First-principles data

## V3W5 (space group P4/mmm)
r2SCAN results
remark: metallic, and in good metals electrons carry most of the heat
electronic thermal conductivity LσT at 300 K (Wiedemann–Franz): 140 W m⁻¹ K⁻¹
Pugh's ductility index (B/G): 2.76
compressional wave velocity: 5.20 km s⁻¹
shear wave velocity: 2.57 km s⁻¹
average speed of sound: 2.89 km s⁻¹
ΘD: 350 K
κL,min: 0.95 W m⁻¹ K⁻¹

## C14H14O3 (space group P-1)
r²SCAN+rVV10 results
average electron effective mass: 11.00 mₑ

## AlMgY2 (space group P4/mmm)
r2SCAN results
volume: 25.2 A^3/atom

## PS2SeY4 (space group P2/m)
r2SCAN results
volume: 22.3 A^3/atom